First-principles data

r²SCAN+rVV10 predicts that hexagonal HgP2 in P63/mmc has a ρ_calc of 6.46 g/cm3, an energy relative to competing phases of 38 meV/atom and an atomisation energy per atom of 2.57 eV atom⁻¹.
DFT-r2SCAN gives tetragonal Ti2PtGa in P4/mmm a ρ_calc of 9.64 g/cm3, an energy relative to competing phases of 10 meV/atom, an atomisation energy per atom of 5.24 eV atom⁻¹ and a N(EF) of 0.60 per eV per atom.